{"compound": "BaSrZn4", "space_group": "Imm2", "method": "WC", "density of states within about 0.2 eV of the Fermi level [states/eV per atom]": 0.620}
{"compound": "Al2Zn2Y", "space_group": "I4/mmm", "method": "LDA", "density of states within about 0.2 eV of the Fermi level [states/eV per atom]": 0.269}